First-principles data

Compound  Symmetry  Method  Computed E$_{gap}$ [eV]
tetragonal Cs$_2$CaH$_2$Cl$_2$  I4/mmm, no. 139  HSE06 hybrid DFT  5.13
Ba3GeWO8  R3m  an optimally tuned hybrid with spin-orbit coupling  5.96
hexagonal LuAuO$_2$  P6$_3$/mmc, no. 194  r2SCANh  3.54
tetragonal Fe$_3$Ga$_2$Ge$_3$  P$\bar{4}$n2, no. 118  HSE06 hybrid DFT  0.34